The band of the antisymmetric C-H stretch of CH3 bonded to Si (6 modes per cell) at the reacting site after the step O-H* + SiMe3Cl → O-SiMe3* + HCl on hydroxylated m-HfO₂(-111) (2.3 terminal OH and 2.3 μ-OH per nm²) (in-plane cell area of 1.3 nm²) was studied in GGA-PBEsol (remark: not checked against measurements; the product may have lower forms), where its I_IR per cell (E ⊥ surface) equals 10 km/mol.